Simulation summary

Crystal	Space group	Functional	Result
IrCaNaH$_{6}$	No. 216	DFT (r2SCAN)	nearest-neighbour bond length d(Ir–H) 1.67 angstrom; nearest-neighbour bond length d(Ca–H) 2.54 angstrom; nearest-neighbour bond length d(Na–H) 2.54 angstrom
Ba4GaTaO8	Cmmm	DFT (r2SCAN)	nearest-neighbour bond length d(Ga–O) 1.97 angstrom; nearest-neighbour bond length d(Ta–O) 1.99 angstrom; nearest-neighbour bond length d(Ba–O) 2.70 angstrom
CrAlMgS$_{4}$	No. 74	DFT (r2SCAN)	nearest-neighbour bond length d(Al–S) 2.42 angstrom; nearest-neighbour bond length d(Mg–S) 2.42 angstrom; nearest-neighbour bond length d(Cr–S) 2.43 angstrom
rhombohedral SbSiTe3	R-3	r²SCAN+rVV10	closest Si–Si contact distance 2.30 angstrom; nearest-neighbour bond length d(Si–Te) 2.52 angstrom; nearest-neighbour bond length d(Sb–Te) 3.10 angstrom
pyrochlore Ti$_{2}$Dy$_{2}$O$_{7}$	-	DFT (r2SCAN)	nearest-neighbour bond length d(Ti–O) 1.96 angstrom; nearest-neighbour bond length d(Dy–O) 2.18 angstrom
CdInPSe	R3m	r²SCAN+rVV10	nearest-neighbour bond length d(Cd–P) 2.53 angstrom; nearest-neighbour bond length d(In–P) 2.55 angstrom; nearest-neighbour bond length d(In–Se) 2.64 angstrom
Sb3O2F5	P2/c	r²SCAN+rVV10	nearest-neighbour bond length d(Sb–F) 1.95 angstrom; nearest-neighbour bond length d(Sb–O) 1.97 angstrom
PtAg$_{6}$F$_{12}$	No. 148	DFT (r2SCAN)	nearest-neighbour bond length d(Pt–F) 1.95 angstrom; nearest-neighbour bond length d(Ag–F) 2.18 angstrom
double perovskite SnMgLa$_{2}$O$_{6}$	-	DFT (r2SCAN)	nearest-neighbour bond length d(Sn–O) 2.06 angstrom; nearest-neighbour bond length d(Mg–O) 2.09 angstrom; nearest-neighbour bond length d(La–O) 2.40 angstrom
KNaGdTaO5	P4/nmm	DFT (r2SCAN)	nearest-neighbour bond length d(Ta–O) 1.85 angstrom; nearest-neighbour bond length d(Na–O) 2.27 angstrom; nearest-neighbour bond length d(Gd–O) 2.44 angstrom; nearest-neighbour bond length d(K–O) 2.85 angstrom
GaLiRb$_{2}$F$_{6}$	No. 166	DFT (r2SCAN)	nearest-neighbour bond length d(Ga–F) 1.89 angstrom; nearest-neighbour bond length d(Li–F) 2.02 angstrom; nearest-neighbour bond length d(Rb–F) 2.86 angstrom
Ti$_{4}$C$_{3}$O	No. 65	DFT (r2SCAN)	nearest-neighbour bond length d(Ti–C) 2.10 angstrom; nearest-neighbour bond length d(Ti–O) 2.18 angstrom
AlInZnTe$_{4}$	No. 82	r²SCAN+rVV10	nearest-neighbour bond length d(Al–Te) 2.63 angstrom; nearest-neighbour bond length d(Zn–Te) 2.65 angstrom; nearest-neighbour bond length d(In–Te) 2.80 angstrom
AlInBaTe$_{4}$	No. 125	r²SCAN+rVV10	nearest-neighbour bond length d(Al–Te) 2.66 angstrom; nearest-neighbour bond length d(In–Te) 2.80 angstrom; nearest-neighbour bond length d(Ba–Te) 3.59 angstrom
NbCsN$_{2}$	No. 227	DFT (r2SCAN)	nearest-neighbour bond length d(Nb–N) 1.93 angstrom; nearest-neighbour bond length d(Cs–N) 3.69 angstrom
Cu3Mg(OH)6Cl2	P-3m1	r²SCAN+rVV10	nearest-neighbour bond length d(O–H) 0.97 angstrom; nearest-neighbour bond length d(Cu–O) 1.97 angstrom; nearest-neighbour bond length d(Mg–O) 2.09 angstrom; nearest-neighbour bond length d(H–Cl) 2.26 angstrom
AlAgP$_{2}$S$_{6}$	No. 5	r²SCAN+rVV10	nearest-neighbour bond length d(P–S) 2.04 angstrom; nearest-neighbour bond length d(Al–S) 2.45 angstrom; nearest-neighbour bond length d(Ag–S) 2.73 angstrom
Be$_{2}$(BO$_{3}$)(OH)·H$_{2}$O	No. 1	r²SCAN+rVV10	nearest-neighbour bond length d(H–O) 0.97 angstrom; nearest-neighbour bond length d(B–O) 1.37 angstrom; nearest-neighbour bond length d(Be–O) 1.60 angstrom
CoPdF6	R-3	r²SCAN+U	nearest-neighbour bond length d(Pd–F) 1.93 angstrom; nearest-neighbour bond length d(Co–F) 2.00 angstrom
H$_{6}$O$_{2}$ZrF$_{6}$	No. 15	r²SCAN+rVV10	nearest-neighbour bond length d(O–H) 1.01 angstrom; nearest-neighbour bond length d(H–F) 1.45 angstrom; nearest-neighbour bond length d(Zr–F) 2.03 angstrom
Sr3TiVO7	I4mm	r²SCAN+U	nearest-neighbour bond length d(V–O) 1.87 angstrom; nearest-neighbour bond length d(Ti–O) 1.94 angstrom; nearest-neighbour bond length d(Sr–O) 2.49 angstrom
Mn$_{3}$NdBa$_{4}$O$_{12}$	No. 166	r²SCAN+U	nearest-neighbour bond length d(Mn–O) 1.81 angstrom; nearest-neighbour bond length d(Nd–O) 2.30 angstrom; nearest-neighbour bond length d(Ba–O) 2.78 angstrom
Ag$_{2}$SrO$_{3}$	No. 59	DFT (r2SCAN)	nearest-neighbour bond length d(Ag–O) 2.06 angstrom; nearest-neighbour bond length d(Sr–O) 2.41 angstrom
Ca$_{3}$SiO$_{5}$	No. 186	DFT (r2SCAN)	nearest-neighbour bond length d(Si–O) 1.64 angstrom; nearest-neighbour bond length d(Ca–O) 2.30 angstrom
HgHo$_{2}$O$_{4}$	No. 12	DFT (r2SCAN)	nearest-neighbour bond length d(Hg–O) 1.99 angstrom; nearest-neighbour bond length d(Ho–O) 2.20 angstrom
FeLiRb$_{2}$F$_{6}$	No. 225	r²SCAN+U	nearest-neighbour bond length d(Fe–F) 1.96 angstrom; nearest-neighbour bond length d(Li–F) 2.14 angstrom; nearest-neighbour bond length d(Rb–F) 2.90 angstrom
Hf$_{3}$Sr$_{2}$O$_{8}$	No. 12	DFT (r2SCAN)	nearest-neighbour bond length d(Hf–O) 2.04 angstrom; nearest-neighbour bond length d(Sr–O) 2.46 angstrom
Ba2FeScO5	P21/m	r²SCAN+U	nearest-neighbour bond length d(Fe–O) 1.86 angstrom; nearest-neighbour bond length d(Sc–O) 2.04 angstrom; nearest-neighbour bond length d(Ba–O) 2.64 angstrom
Te2Se	R3m	r²SCAN+rVV10	nearest-neighbour bond length d(Te–Se) 2.84 angstrom; closest Te–Te contact distance 3.00 angstrom
In$_{2}$CaBa$_{2}$P$_{4}$	No. 12	r²SCAN+rVV10	nearest-neighbour bond length d(In–P) 2.49 angstrom; nearest-neighbour bond length d(Ca–P) 2.93 angstrom; nearest-neighbour bond length d(Ba–P) 3.31 angstrom
BiYCa$_{2}$O$_{6}$	No. 146	DFT (r2SCAN)	nearest-neighbour bond length d(Bi–O) 2.10 angstrom; nearest-neighbour bond length d(Y–O) 2.20 angstrom; nearest-neighbour bond length d(Ca–O) 2.32 angstrom
Mo$_{2}$FeCsO$_{8}$	No. 147	r²SCAN+U	nearest-neighbour bond length d(Mo–O) 1.72 angstrom; nearest-neighbour bond length d(Fe–O) 2.00 angstrom; nearest-neighbour bond length d(Cs–O) 3.29 angstrom